r2SCAN+rVV10 run on bare copper(111), dimethylbis(methylcyclopentadienyl)hafnium adsorbed on a full inhibitor layer of butanethiol (bound by BuSH → C4H9S* + ½ H2; 6.1 per nm²), surface cell area 1.48 nm² finished: shortest distance from the molecule's Hf to an inhibitor's H = 3.46 Å, height of the precursor's Hf above the undisturbed layer's top heavy atom = 4.3 Å, net Bader charge of the adsorbed molecule = 0.00 e